Simulation summary

ordered Ga0.625Al0.375As (space group R3m, rhombohedral), R3m configuration, 12% heteroatomic pairs
functional: MS0
remark: doubtful: it includes the strain energy of another functional's geometry
total energy with respect to the R3m configuration with 38% unlike-atom pairs: -0.624 meV/atom